DFT results

PET-OMat, harmonic, on a structure that the potential relaxed and DFT didn't run on CaFe4Li4O10Zn [P1, No. 1] finished: lowest optical phonon at Γ (negative if imaginary) by a learned potential = 113 cm⁻¹, highest phonon at Γ without the LO shift by a learned potential = 662 cm⁻¹, lowest phonon among the waves that double the cell (negative if imaginary) by a learned potential = 60 cm⁻¹, most imaginary phonon (negative, or 0 if there is none) by a learned potential = 0 cm⁻¹, top of the phonon spectrum by a learned potential = 688 cm⁻¹, mean phonon frequency by a learned potential = 350 cm⁻¹
PET-MAD, harmonic, on a structure that the potential relaxed and DFT didn't run on KNbW2Se6 [P-62m] finished: lowest optical phonon at Γ (negative if imaginary) by a learned potential = 67 cm⁻¹, highest phonon at Γ without the LO shift by a learned potential = 317 cm⁻¹, lowest phonon among the waves that double the cell (negative if imaginary) by a learned potential = 13 cm⁻¹, most imaginary phonon (negative, or 0 if there is none) by a learned potential = 0 cm⁻¹, top of the phonon spectrum by a learned potential = 317 cm⁻¹, mean phonon frequency by a learned potential = 174 cm⁻¹
a learned potential, harmonic, on a structure that the potential relaxed and DFT didn't run on B3H13Mg2 [Cc, No. 9] finished: lowest optical phonon at Γ (negative if imaginary) by a learned potential = 43 cm⁻¹, highest phonon at Γ without the LO shift by a learned potential = 2491 cm⁻¹, lowest phonon among the waves that double the cell (negative if imaginary) by a learned potential = 16 cm⁻¹, most imaginary phonon (negative, or 0 if there is none) by a learned potential = 0 cm⁻¹, top of the phonon spectrum by a learned potential = 2495 cm⁻¹, mean phonon frequency by a learned potential = 1077 cm⁻¹
a learned potential, harmonic, on a structure that the potential relaxed and DFT didn't run on ScPtSi [P-62m] finished: lowest optical phonon at Γ (negative if imaginary) by a learned potential = 58 cm⁻¹, highest phonon at Γ without the LO shift by a learned potential = 397 cm⁻¹, lowest phonon among the waves that double the cell (negative if imaginary) by a learned potential = 54 cm⁻¹, most imaginary phonon (negative, or 0 if there is none) by a learned potential = 0 cm⁻¹, top of the phonon spectrum by a learned potential = 418 cm⁻¹, mean phonon frequency by a learned potential = 218 cm⁻¹